Computed values

O8 P2 Ra1 V1 (C2/m) by r²SCAN+U => V spin moment magnitude (with SOC) 0.80 μ_B
TlMgRuF6 (Cm) by DFT-r2SCAN => Ru spin moment magnitude (with SOC) 0.63 μ_B
F4 Mn1 Tl1 (C2/c) by r²SCAN+U => Mn spin moment magnitude (with SOC) 3.29 μ_B, net spin magnetic moment including spin–orbit interaction 4.00 μB per formula unit
Al2 O6 Sb1 (P4_2/mnm) by DFT-r2SCAN => O spin moment magnitude (with SOC) 0.14 μ_B, net spin magnetic moment including spin–orbit interaction 0.89 μB per formula unit